Simulation summary

- NaCa2ReO6 (P21/c): r2SCAN meta-GGA quadrupole coupling size (Ca) 2.65 MHz, highest NQR line (Ca) 0.516 MHz, field gradient Vzz (Re) -2.46 ×10²¹ V/m², field gradient's asymmetry (Re) 0.81, quadrupole coupling size (Re) 115 MHz, highest NQR line (Re) 31.5 MHz
- CoGe3Zr (Cmmm, No. 65): r2SCAN meta-GGA quadrupole coupling size (Co) 24.7 MHz, highest NQR line (Co) 5.16 MHz
- H4K2Mg (I4/mmm, No. 139): r2SCAN meta-GGA quadrupole coupling size (Mg) 2.83 MHz, highest NQR line (Mg) 0.848 MHz
- CuGaNbZn (Pmmm, No. 47): r2SCAN meta-GGA quadrupole coupling size (Cu) 22.9 MHz, highest NQR line (Cu) 11.5 MHz, field gradient Vzz (Zn) 5.71 ×10²¹ V/m², field gradient's asymmetry (Zn) 0.43, quadrupole coupling size (Zn) 16.8 MHz, highest NQR line (Zn) 4.88 MHz
- Co2F8SrZn (P2/m, No. 10): r2SCAN+U quadrupole coupling size (Zn) 7.98 MHz, highest NQR line (Zn) 2.29 MHz, field gradient Vzz (Co) 7.69 ×10²¹ V/m², field gradient's asymmetry (Co) 0.97, quadrupole coupling size (Co) 78.1 MHz, highest NQR line (Co) 15.0 MHz
- AlScSe3 (Ama2, No. 40): r2SCAN+rVV10 quadrupole coupling size (Al) 3.66 MHz, highest NQR line (Al) 1.02 MHz
- AuCa2La (Pnma, No. 62): r2SCAN meta-GGA quadrupole coupling size (La) 28.2 MHz, highest NQR line (La) 5.87 MHz
- Bi4NiPd2 (C2/m, No. 12): r2SCAN meta-GGA quadrupole coupling size (Pd) 49.2 MHz, highest NQR line (Pd) 14.8 MHz
- ZrNiB4 (Cmmm): r2SCAN meta-GGA quadrupole coupling size (Ni) 13.0 MHz, highest NQR line (Ni) 6.54 MHz
- F3InV (C2/m, No. 12): r2SCAN+U+rVV10 quadrupole coupling size (V) 2.97 MHz, highest NQR line (V) 0.636 MHz
- C24H20BrNO3 (P1, No. 1): r2SCAN+rVV10 quadrupole coupling size (Br) 544 MHz, highest NQR line (Br) 273 MHz
- C11H11BrN2O2S (P-1, No. 2): r2SCAN+rVV10 quadrupole coupling size (Br) 601 MHz, highest NQR line (Br) 301 MHz
- C3H9Cl3GaSb (Pnma, No. 62): r2SCAN+rVV10 quadrupole coupling size (Sb) 126 MHz, highest NQR line (Sb) 37.6 MHz
- PdRuSn2Ta2 (I-42d, No. 122): r2SCAN meta-GGA quadrupole coupling size (Ru) 12.8 MHz, highest NQR line (Ru) 3.85 MHz, field gradient Vzz (Sn) -3.73 ×10²¹ V/m², field gradient's asymmetry (Sn) 0.84
- MgO6PdSr3 (R-3c, No. 167): r2SCAN meta-GGA quadrupole coupling size (Mg) 6.03 MHz, highest NQR line (Mg) 1.81 MHz, field gradient Vzz (O) 11.3 ×10²¹ V/m², field gradient's asymmetry (O) 0.13, quadrupole coupling size (O) 6.98 MHz, highest NQR line (O) 2.09 MHz
- F6LuNi (C2/m, No. 12): r2SCAN+U quadrupole coupling size (Ni) 64.2 MHz, highest NQR line (Ni) 32.1 MHz
- InVZn2 (P4/mmm, No. 123): r2SCAN meta-GGA quadrupole coupling size (Zn) 9.51 MHz, highest NQR line (Zn) 2.69 MHz, field gradient Vzz (In) 10.8 ×10²¹ V/m², field gradient's asymmetry (In) 0.00, quadrupole coupling size (In) 202 MHz, highest NQR line (In) 33.6 MHz
- Rb3Sc2TiTe6 (C2/m): r2SCAN+rVV10 quadrupole coupling size (Ti) 43.0 MHz, highest NQR line (Ti) 9.14 MHz
- LiPtH2F8 (P-1): r2SCAN+rVV10 quadrupole coupling size (H) 0.255 MHz, highest NQR line (H) 0.192 MHz
- GaIr2Mg (P4/mmm, No. 123): r2SCAN meta-GGA quadrupole coupling size (Ga) 10.9 MHz, highest NQR line (Ga) 5.44 MHz
- Br5KLiPu (C2/c, No. 15): r2SCAN+U quadrupole coupling size (Li) 0.023 MHz, highest NQR line (Li) 0.012 MHz
- TiTaCrRh (P4mm): r2SCAN meta-GGA quadrupole coupling size (Ta) 182 MHz, highest NQR line (Ta) 39.1 MHz, field gradient Vzz (Cr) 3.59 ×10²¹ V/m², field gradient's asymmetry (Cr) 0.00, quadrupole coupling size (Cr) 13.0 MHz, highest NQR line (Cr) 6.52 MHz
- Cl4ORbU (C2/m, No. 12): r2SCAN+rVV10 quadrupole coupling size (O) 1.68 MHz, highest NQR line (O) 0.502 MHz
- CaPRu (P4/nmm, No. 129): r2SCAN meta-GGA quadrupole coupling size (Ru) 38.7 MHz, highest NQR line (Ru) 11.6 MHz, field gradient Vzz (P) -1.14 ×10²¹ V/m², field gradient's asymmetry (P) 0.00
- BaGe2Mg6 (P4/mmm, No. 123): r2SCAN meta-GGA quadrupole coupling size (Ge) 61.0 MHz, highest NQR line (Ge) 10.2 MHz
- LaPdAu2Zn2 (Cmmm): r2SCAN meta-GGA quadrupole coupling size (Pd) 150 MHz, highest NQR line (Pd) 44.9 MHz, field gradient Vzz (Zn) 5.81 ×10²¹ V/m², field gradient's asymmetry (Zn) 0.16, quadrupole coupling size (Zn) 17.1 MHz, highest NQR line (Zn) 5.12 MHz
- AlGaPd4Zr2 (P-3m1, No. 164): r2SCAN meta-GGA quadrupole coupling size (Ga) 45.4 MHz, highest NQR line (Ga) 22.7 MHz, field gradient Vzz (Al) 3.89 ×10²¹ V/m², field gradient's asymmetry (Al) 0.00, quadrupole coupling size (Al) 13.8 MHz, highest NQR line (Al) 4.14 MHz
- FrSSe2Sn (P-1, No. 2): r2SCAN+rVV10 quadrupole coupling size (S) 19.4 MHz, highest NQR line (S) 10.9 MHz
- Au2BaGa (Pmmn, No. 59): r2SCAN meta-GGA quadrupole coupling size (Ga) 7.30 MHz, highest NQR line (Ga) 4.17 MHz
- MnMoTi2 (P4/mmm, No. 123): r2SCAN meta-GGA quadrupole coupling size (Mo) 1.56 MHz, highest NQR line (Mo) 0.468 MHz, field gradient Vzz (Mn) -1.73 ×10²¹ V/m², field gradient's asymmetry (Mn) 0.00, quadrupole coupling size (Mn) 13.8 MHz, highest NQR line (Mn) 4.14 MHz
- C32H24N2O2 (P-1, No. 2): r2SCAN+rVV10 quadrupole coupling size (N) 3.72 MHz, highest NQR line (N) 2.92 MHz
- CsScGe2Br8 (P-3): r2SCAN+rVV10 quadrupole coupling size (Sc) 0.540 MHz, highest NQR line (Sc) 0.116 MHz, field gradient Vzz (Ge) -14.1 ×10²¹ V/m², field gradient's asymmetry (Ge) 0.00, quadrupole coupling size (Ge) 66.7 MHz, highest NQR line (Ge) 11.1 MHz